First-principles data

[r2SCAN with HSE06 band edges] hexagonal La2O3 (P-3m1), Mn interstitial, at the chemical-potential limit giving the lowest formation energy, Δμ(Mn) = 0 eV (elemental reference) (remark: a lower state may be missing; an unsure finite-size correction; not checked against measurements): formation energy E_f of the defect with charge +5 for a Fermi level at the top of the valence band = -7.67 eV, formation energy E_f of the defect with charge +4 for a Fermi level at the top of the valence band = -7.15 eV
[r2SCAN with HSE06 band edges] tetragonal PbTiO3, Pd-on-Pb substitution, growth conditions chosen to minimise the dopant's formation energy, chemical potentials of 0 eV (Pd) and -1.49 eV (Pb) referenced to the elements (remark: not checked against measurements): formation energy E_f of the defect with charge 0 for a Fermi level at the top of the valence band = 1.02 eV, formation energy E_f of the defect with charge -1 for a Fermi level at the top of the valence band = 3.31 eV, formation energy E_f of the defect with charge -2 for a Fermi level at the top of the valence band = 5.51 eV, defect formation enthalpy with the Fermi energy at midgap = 1.02 eV
[r2SCAN+rVV10 with HSE06 band edges] MgZnSe2 (P-4m2), Na on Zn's site, an ordered alloy, in the growth that favours it most, with chemical potentials relative to the elements of -1.92 eV for Na and -1.59 eV for Zn (remark: not checked against measurements): formation energy E_f of the defect with charge +1 for a Fermi level at the top of the valence band = 1.63 eV, formation energy E_f of the defect with charge 0 for a Fermi level at the top of the valence band = 1.31 eV, formation energy E_f of the defect with charge -1 for a Fermi level at the top of the valence band = 1.98 eV, defect formation enthalpy with the Fermi energy at midgap = 0.51 eV
[r2SCAN with HSE06 band edges] orthorhombic perovskite PbZrO3 (Pbam), C interstitial, at the chemical-potential limit giving the lowest formation energy, Δμ(C) = -0.09 eV (elemental reference) (remark: a lower state may be missing; not checked against measurements): formation energy E_f of the defect with charge +4 for a Fermi level at the top of the valence band = -5.45 eV, formation energy E_f of the defect with charge +3 for a Fermi level at the top of the valence band = -2.56 eV, formation energy E_f of the defect with charge +2 for a Fermi level at the top of the valence band = -0.36 eV, formation energy E_f of the defect with charge +1 for a Fermi level at the top of the valence band = 2.55 eV, formation energy E_f of the defect with charge 0 for a Fermi level at the top of the valence band = 4.62 eV, formation energy E_f of the defect with charge -1 for a Fermi level at the top of the valence band = 6.90 eV
[HSE06] rhombohedral BaTiO3, Ni-on-Ba substitution, atoms exchanged with reservoirs of the pure elements (remark: a hybrid suits this metal reservoir poorly; not checked against measurements): formation energy E_f of the defect with charge -2 for a Fermi level at the top of the valence band = 12.49 eV
[r2SCAN+rVV10 with HSE06 band edges] Al4Sb3As (P-43m), Si-on-As substitution, atomically ordered alloy, growth limit most favourable to defect formation, silicon and arsenic chemical potentials of 0 and -1.22 eV, respectively, measured from the elements (remark: not checked against measurements): formation energy E_f of the defect with charge -1 for a Fermi level at the top of the valence band = 1.11 eV, defect formation enthalpy with the Fermi energy at midgap = 0.40 eV
[r2SCAN with HSE06 band edges] C-type Dy2O3, Ru-on-Dy substitution, substitutional 8a site bonded to 6 O, mean bond length at the site 2.28 Å, chemical-potential limit that minimises the formation energy, μ_Ru − μ_Ru(elemental) = 0 eV, μ_Dy − μ_Dy(elemental) = -6.49 eV (remark: the guest's 4f shell is frozen; not checked against measurements): formation energy E_f of the defect with charge +2 for a Fermi level at the top of the valence band = -3.43 eV, formation energy E_f of the defect with charge +1 for a Fermi level at the top of the valence band = -1.30 eV, formation energy E_f of the defect with charge 0 for a Fermi level at the top of the valence band = 1.74 eV, formation energy E_f of the defect with charge -1 for a Fermi level at the top of the valence band = 5.58 eV, formation energy E_f of the defect with charge -2 for a Fermi level at the top of the valence band = 10.80 eV, formation energy E_f of the defect with charge -3 for a Fermi level at the top of the valence band = 15.86 eV
[r2SCAN+rVV10 with HSE06 band edges] stibnite Sb2S3, Br-on-S substitution, Wyckoff position 4c, coordinated by 3 Sb at an average distance of 2.75 Å, most favourable growth conditions, Δμ_Br = -1.08 eV and Δμ_S = -0.53 eV relative to the elemental phases (remark: not checked against measurements): formation energy E_f of the defect with charge +1 for a Fermi level at the top of the valence band = -0.70 eV, formation energy E_f of the defect with charge -1 for a Fermi level at the top of the valence band = 2.18 eV, defect formation enthalpy with the Fermi energy at midgap = 0.22 eV
[r2SCAN with HSE06 band edges] Zn4SeS3 (P-43m), As-on-Zn substitution, atomically ordered alloy, growth limit most favourable to defect formation, arsenic and zinc chemical potentials of -0.01 and -1.48 eV, respectively, measured from the elements (remark: the defect may not keep this charge in a larger cell; an unsure finite-size correction; not checked against measurements): formation energy E_f of the defect with charge +3 for a Fermi level at the top of the valence band = 0.25 eV
[r2SCAN with HSE06 band edges] rhombohedral YOF (R-3m), Co on Y's site, in the growth that favours it most, with chemical potentials relative to the elements of -1.77 eV for Co and -8.27 eV for Y (remark: not checked against measurements): formation energy E_f of the defect with charge +1 for a Fermi level at the top of the valence band = 0.21 eV, formation energy E_f of the defect with charge 0 for a Fermi level at the top of the valence band = 1.81 eV, formation energy E_f of the defect with charge -1 for a Fermi level at the top of the valence band = 4.62 eV, formation energy E_f of the defect with charge -2 for a Fermi level at the top of the valence band = 9.75 eV, formation energy E_f of the defect with charge -3 for a Fermi level at the top of the valence band = 15.93 eV, defect formation enthalpy with the Fermi energy at midgap = 1.30 eV
[r2SCAN with HSE06 band edges] YAG (Y3Al5O12), B interstitial, at the chemical-potential limit giving the lowest formation energy, Δμ(B) = -0.09 eV (elemental reference) (remark: a lower state may be missing; not checked against measurements): formation energy E_f of the defect with charge -2 for a Fermi level at the top of the valence band = 17.11 eV, formation energy E_f of the defect with charge -3 for a Fermi level at the top of the valence band = 23.17 eV
[r2SCAN+rVV10 with HSE06 band edges] α-As2Te3 (C2/m), Ca-on-As substitution, at the 4i position with 3 Te nearest neighbours, average bond length 2.67 Å, under the growth conditions giving the lowest formation energy, Δμ(Ca) = -3.83 eV, Δμ(As) = -0.02 eV vs. the elemental references (remark: not checked against measurements): formation energy E_f of the defect with charge +1 for a Fermi level at the top of the valence band = 1.06 eV, formation energy E_f of the defect with charge -1 for a Fermi level at the top of the valence band = 1.14 eV, defect formation enthalpy with the Fermi energy at midgap = 0.76 eV
[r2SCAN with HSE06 band edges] rhombohedral LaAlO3 (R-3c), Pt on La's site, in the growth that favours it most, with chemical potentials relative to the elements of 0 eV for Pt and -8.13 eV for La (remark: not checked against measurements): formation energy E_f of the defect with charge -3 for a Fermi level at the top of the valence band = 13.07 eV, defect formation enthalpy with the Fermi energy at midgap = 3.03 eV
[HSE06] ordered inverse spinel Zn2SnO4 (P4122), Ar interstitial, atoms exchanged with reservoirs of the pure elements (remark: a lower state may be missing; not checked against measurements): formation energy E_f of the defect with charge 0 for a Fermi level at the top of the valence band = 6.07 eV
[r2SCAN with HSE06 band edges] Pb2ZrTiO6 (R3m), As-on-O substitution, Wyckoff 9b, neighbors Zr ×1, Ti ×1, Pb ×1, avg. distance 2.19 Å, growth most favoring the defect, Δμ(As) = -0.07 eV and Δμ(O) = -2.35 eV vs. the elements (remark: not checked against measurements): formation energy E_f of the defect with charge +6 for a Fermi level at the top of the valence band = -6.54 eV
[r2SCAN+rVV10 with HSE06 band edges] Ge4SeS3 (P-1), Bi-on-S substitution, ordered alloy, site 2i (3 × Ge, avg. 2.43 Å), optimal growth for this defect, Δμ(Bi) = -0.37 eV, Δμ(S) = -0.6 eV vs. pure elements (remark: not checked against measurements): formation energy E_f of the defect with charge +3 for a Fermi level at the top of the valence band = 2.44 eV, formation energy E_f of the defect with charge 0 for a Fermi level at the top of the valence band = 2.02 eV, formation energy E_f of the defect with charge -1 for a Fermi level at the top of the valence band = 2.55 eV, defect formation enthalpy with the Fermi energy at midgap = 1.74 eV